First-principles data

compound, space group, method, result
C14H14O3S, P-1, r2SCAN+rVV10 shifted to the HSE06 gap, long-wavelength limit of the optical refractive index n_∞ 1.82; high-frequency dielectric constant 3.31; 589 nm refractive index 1.90; optical birefringence (λ → ∞) 0.460; birefringence (λ = 589 nm) 0.607; reciprocal dispersive power 11
CaMnTi2O6, P42mc, r2SCAN+U shifted to the HSE06 gap, long-wavelength limit of the optical refractive index n_∞ 2.28; high-frequency dielectric constant 5.21; 589 nm refractive index 2.39; optical birefringence (λ → ∞) 0.002; birefringence (λ = 589 nm) 0.001; reciprocal dispersive power 14
Tl3BiPu2Se6, C2/m, r2SCAN+rVV10 shifted to the HSE06 gap, long-wavelength limit of the optical refractive index n_∞ 3.03; high-frequency dielectric constant 9.16; 589 nm refractive index 3.51; optical birefringence (λ → ∞) 0.044; birefringence (λ = 589 nm) 0.176; threshold energy for direct absorption of 1 per micrometer 1.56 eV
TbHoZn2As2O2, P4mm, r2SCAN shifted to the HSE06 gap, long-wavelength limit of the optical refractive index n_∞ 3.03; high-frequency dielectric constant 9.15; 589 nm refractive index 3.40; optical birefringence (λ → ∞) 0.173; birefringence (λ = 589 nm) 0.331; threshold energy for direct absorption of 1 per micrometer 2.45 eV